DFT results

Q: What does r²SCAN give for an O atom (bonded to 2 In and 1 Ga; 3.28 Å from the defect) at an O vacancy holding one H (charge -1; as H on metal; the missing O was bonded to 1 In, 1 Ga and 1 Zn; nearest metals Zn at 1.6 Å, In at 2.0 Å, Ga at 2.5 Å, Zn at 3.1 Å and Zn at 3.5 Å) in amorphous phase of InGaZnO₄ (270 K/ps quench) (remark: not checked against measurements; a learned potential made the glass; it may ionize in a larger cell; metals trap two of the electrons, and in HSE06 such forms are almost never as stable as charge +1; includes a lasting rearrangement of the glass; without the cell's charged background, about 0.2 eV higher per unit of positive charge; with the core hole its sign may differ)?
A: The O 1s BE shift (initial state only) vs. mean O BE of the defect-free film is 0.10 eV and the initial-state ΔBE(O 1s) vs. the same atom without the defect is 0.30 eV.

Q: What does r²SCAN give for an O atom (bonded to 4 In; 3.67 Å from the defect) at an O vacancy (charge 0; the missing O was bonded to 4 In; nearest metals In at 1.7 Å, In at 2.1 Å, In at 2.5 Å, In at 2.6 Å and Ga at 3.8 Å) in a-InGaO (In:Ga = 1:1) (remark: not checked against measurements; a learned potential made the glass; includes a lasting rearrangement of the glass; with the core hole its sign may differ)?
A: The O 1s BE shift (initial state only) vs. mean O BE of the defect-free film is 0.18 eV and the initial-state ΔBE(O 1s) vs. the same atom without the defect is -0.06 eV.

Q: What does r²SCAN give for an O atom (bonded to 2 In and 1 Ga; to 2 In, 1 Ga and 1 Zn without the defect; 2.94 Å from the defect) at an O vacancy holding one H (charge +1; as H on metal; the missing O was bonded to 3 In; nearest metals In at 2.0 Å, In at 2.1 Å, In at 2.2 Å, In at 3.2 Å and Ga at 3.6 Å) in amorphous In-Ga-Zn oxide (In:Ga:Zn = 3:1:1) (remark: not checked against measurements; a learned potential made the glass; without the cell's charged background, about 0.2 eV higher per unit of positive charge; with the core hole its sign may differ)?
A: The O 1s BE shift (initial state only) vs. mean O BE of the defect-free film is 0.48 eV and the initial-state ΔBE(O 1s) vs. the same atom without the defect is 0.08 eV.

Q: What does r²SCAN give for an O atom (bonded to 3 In; 3.74 Å from the defect) at an O vacancy (charge +2; the missing O was bonded to 3 In and 1 Zn; nearest metals Zn at 1.9 Å, In at 2.1 Å, In at 2.4 Å, In at 2.9 Å and In at 3.3 Å) in amorphous In-Zn oxide (In:Zn = 2:1) (remark: not checked against measurements; a learned potential made the glass; includes a lasting rearrangement of the glass; without the cell's charged background, about 0.2 eV higher per unit of positive charge; with the core hole its sign may differ)?
A: The O 1s BE shift (initial state only) vs. mean O BE of the defect-free film is -0.48 eV and the initial-state ΔBE(O 1s) vs. the same atom without the defect is -0.28 eV.

Task: estimate the r²SCAN result for an O atom (neighbours Ga at 1.86 Å (which has 4 O), Ga at 1.92 Å (4 O), Ga at 1.95 Å (3 O); 2.98 Å from the defect) at an O vacancy (charge 0; the missing O was bonded to 2 Ga and 1 Zn; nearest metals Ga at 1.6 Å, Ga at 1.7 Å, Zn at 1.8 Å, Ga at 3.7 Å and Zn at 3.9 Å) in amorphous oxide with a metal composition of In:Ga:Zn = 1:3:2 (remark: not checked against measurements; a learned potential made the glass; with the core hole its sign may differ).
Answer: O 1s BE shift (initial state only) vs. mean O BE of the defect-free film 0.23 eV and initial-state ΔBE(O 1s) vs. the same atom without the defect -0.10 eV

Task: estimate the r²SCAN result for an O atom (bonded to 1 In, 1 Ga and 1 Zn; 3.09 Å from the defect) at an O vacancy (charge 0; the missing O was bonded to 1 In, 1 Ga and 2 Zn; nearest metals Ga at 1.7 Å, Zn at 1.7 Å, Zn at 1.9 Å, In at 2.8 Å and Ga at 3.5 Å) in amorphous oxide with a metal composition of In:Ga:Zn = 1:3:6 (remark: not checked against measurements; a learned potential made the glass; with the core hole its sign may differ).
Answer: O 1s BE shift (initial state only) vs. mean O BE of the defect-free film -0.19 eV and initial-state ΔBE(O 1s) vs. the same atom without the defect -0.17 eV

Q: What does r²SCAN give for an O atom (bonded to 2 In and 1 Ga; to 3 In and 1 Ga without the defect; 1.94 Å from the defect) at an O vacancy (charge +2; the missing O was bonded to 4 In; nearest metals In at 2.0 Å, In at 2.2 Å, In at 2.3 Å, In at 3.0 Å and Ga at 3.2 Å) in a-InGaO (In:Ga = 3:1) (remark: not checked against measurements; a learned potential made the glass; without the cell's charged background, about 0.2 eV higher per unit of positive charge; with the core hole its sign may differ)?
A: The O 1s BE shift (initial state only) vs. mean O BE of the defect-free film is 0.42 eV and the initial-state ΔBE(O 1s) vs. the same atom without the defect is 0.38 eV.

Task: estimate the r²SCAN result for an O atom (bonded to 1 In and 2 Ga; 3.36 Å from the defect) at interstitial H (charge -1; as a hydroxyl; nearest metals Ga at 2.5 Å, In at 2.5 Å, Ga at 2.6 Å, Ga at 3.0 Å and Ga at 3.0 Å) in amorphous In-Ga-Zn oxide (In:Ga:Zn = 2:3:1) (remark: not checked against measurements; a learned potential made the glass; it may ionize in a larger cell; metals trap two of the electrons, and in HSE06 such forms are almost never as stable as charge +1; without the cell's charged background, about 0.2 eV higher per unit of positive charge; with the core hole its sign may differ).
Answer: O 1s BE shift (initial state only) vs. mean O BE of the defect-free film -0.15 eV and initial-state ΔBE(O 1s) vs. the same atom without the defect -0.44 eV